Computed values

| crystal | system | method | remark | C 1s binding energy shift relative to C bonded to 3 H and C in gas-phase AlMe2(OiPr) [eV] |
|---|---|---|---|---|
| hydroxylated α-Al2O3(0001) (15.3 bridging OH/nm²) | C atom (in C4H10AlO4; bonded to 3 H and C; one of 2 alike) of the adsorbed product of the step O-AlMe(OiPr)* + O3 → O-Al(OiPr)(OOOMe)* (earlier: AlMe2(OiPr) monomer binds at O-H and loses Me as CH4), coverage 0.73 per nm² | HSE06 ΔSCF on r²SCAN+rVV10 geometries | not checked against measurements; the product may have lower forms | -1.31 |